Calculated properties

| Formula | Symmetry | Theory | ΔE_mix vs. I-4 AgCuCdGeSe4 and I-4 AgCuCdGeS4 [meV per atom] |
|---|---|---|---|
| AgCuCdGeSe2S2 | C2 | vdW-DF2 | 4.189 |